First-principles data

[r2SCAN meta-GGA] amorphous InGaZnO4, O atom (bonded to 2 Ga and 1 Zn; 2.97 Å from the defect) at an O vacancy holding two H (charge +2; as one H on metal and a hydroxyl; the missing O was bonded to 2 In, 1 Ga and 1 Zn; nearest metals In at 2.0 Å, Zn at 2.1 Å, Ga at 2.3 Å, In at 2.8 Å and Zn at 3.2 Å) (remark: such values missed their lab check; a learned potential made the glass): ¹⁷O QCC (C_Q) = 4.04 MHz, EFG asymmetry parameter η = 0.43